First-principles data

[PBEsol+U+D4] CaCu2SiSe4 [I-42m]: Debye temperature ΘD from the average sound velocity = 153.2 K
[BEEF-vdW] CaRhSi3 [I4mm], lattice fixed to that of CaRhGe3: DOS within ~0.2 eV of EF = 0.421 states/eV per atom
[DFT-PBEsol] Cd2OS [P3m1] (remark: without LO-TO splitting): highest phonon wavenumber at q = 0 (without LO–TO splitting) = 412 cm⁻¹
[OFR2] WSi [P4/nmm], uniaxial strain ε = +2% along [100]: DOS within ~0.2 eV of EF = 0.265 states/eV per atom, Fermi-surface average of vF = 4.475 10⁵ m/s, energy relative to the unstrained structure = 4.572 meV/atom, uniaxial tensile stress (negative in compression) = 5.289 GPa